DFT results

[HSE06 hybrid DFT] PZT 50/50 (space group R3m), Mo_Ti defect (remark: this charge state isn't settled): Mo–O nearest-neighbour bond length for charge -4 = 2.08 Å, Mo off-site displacement, q = -4 = 0.20 Å
[r2SCAN+rVV10] bare Mo(110), reaction HfCl4 → HfCl3* + Cl*, 1.12 nm² cell (remark: not checked against measurements; the product is barely a minimum): adsorbed-product state energy with respect to the isolated reactants = -3.18 eV
[PBEsol at r2SCAN's lattice] 4H-SiC (space group P63mc), Al on Si's site next to interstitial F, 4H polytype, charge 0, Cs symmetry: F–C bond length at the defect = 1.455 Å, Al–F bond length at the defect = 1.746 Å
[PBEsol ΔSCF on r2SCAN+rVV10 geometries] hydroxylated α-cristobalite SiO₂(101) (single silanols, 4.9 OH/nm²), O atom (in ClMoO2; bonded to Mo; accepting an H bond from O; one of 2 alike) of the adsorbed product of the step O-SiMe3* + MoO2Cl2 → O-MoO2Cl* + SiMe3Cl (earlier: SiMe3(NMe2) binds at O-H and loses NMe2 as HNMe2), at a coverage of 0.61/nm² (remark: not checked against measurements; the product may have lower forms): E_B(O 1s) − E_B(O 1s, O bonded to Mo in MoO₂Cl₂ gas) = -1.19 eV
[ωB97M-V/SMD//B3LYP-D4 with 12 explicit outer waters] H⁺-consuming reaction of aqueous [NbO(OH)₄(H₂O)]⁻ with Cl⁻ yielding [NbOCl(OH)₃(H₂O)]⁻ + H₂O (remark: not checked against measurements, and ωB97M-V/SMD's mean absolute error on binding constants is 1.8 log units): log_10 K (25 °C) = 3.5, standard-state reaction Gibbs free energy (25 °C) = -20.2 kJ mol⁻¹
[transition-state theory on HSE06-D3(BJ)//r2SCAN+rVV10] hydroxylated m-ZrO₂(1̄11) with 4.5 × 10¹⁴ bridging OH/cm², butanethiol adsorbed, 1.33 nm² supercell (remark: not checked against measurements; includes a rearrangement of the surface): E_a(molecular desorption, 250 °C) in the Arrhenius rate law = 1.28 eV, decadic logarithm of the molecular desorption rate constant in s⁻¹ at 150 °C = 2.6, decadic logarithm of the molecular desorption rate constant in s⁻¹ at 250 °C = 5.5, decadic logarithm of the molecular desorption rate constant in s⁻¹ at 350 °C = 7.5, decadic logarithm of the molecular desorption rate constant in s⁻¹ at 450 °C = 8.9
[HISS] zinc-blende SiGe (space group F-43m), Sb on Si's site next to a vacancy of Ge, an ordered alloy, net spin 1 μB at charge 0 and 0 μB at charge -1 (remark: the same atoms are lower as another defect; may be a broken-symmetry spin state; it has rearranged away from the named sites; a lower electronic state was found; one vibration describes it poorly; such values missed their lab check): Huang–Rhys factor S for relaxation in charge state 0 from the geometry of charge state -1 = 61, effective phonon energy at charge 0, 0/-1 configuration coordinate = 11 meV, Huang–Rhys factor S for relaxation in charge state -1 from the geometry of charge state 0 = 14, effective phonon energy at charge -1, 0/-1 configuration coordinate = 14 meV, photoluminescence linewidth at 0 K for recombination of a valence-band hole with the defect in charge state -1 = 0.08 eV
[r2SCAN ΔSCF on HSE06 geometries] film of HfO₂ on nitrided-SiO₂/Si(001), O atom (bonded to 2 Si at 1.66 to 1.87 Å with an angle of 118°; 2.8 Å from the defect's centre; 1.3 Å into the amorphous SiO2 from the Si/SiO2 interface at the channel's upper face) at a Si dangling bond (backed by three Si) (charge -1; 0.5 Å into the Si from the Si/SiO2 interface at the channel's upper face) in a stack (remark: atoms' shifts narrowly missed their lab check; one small model of the interface): O 1s BE shift vs. the same atom without the defect = -1.86 eV